With DD-RSH-CAM, we obtain for NaAgC$_{2}$ (P-6m2) a theoretical band gap of 5.1 eV.